r²SCAN run on amorphous InGaZnO4, Zn atom (bonded to 4 O; 3.39 Å from the defect) at an O vacancy holding one H (charge -1; as H on metal; the missing O was bonded to 2 Ga and 1 Zn; nearest metals Ga at 1.9 Å, Zn at 2.1 Å, Ga at 2.7 Å, Ga at 3.1 Å and Zn at 3.4 Å) (remark: not checked against measurements; a learned potential made the glass; it may ionize in a larger cell; metals trap two of the electrons, and in HSE06 such forms are almost never as stable as charge +1; without the cell's charged background, about 0.2 eV higher per unit of positive charge; with the core hole its sign may differ) finished: initial-state Zn 1s core-level shift (CLS) from the mean Zn binding energy in the defect-free film = -0.11 eV, ΔEB(Zn 1s, initial state) with respect to the same site in the defect-free cell = -0.12 eV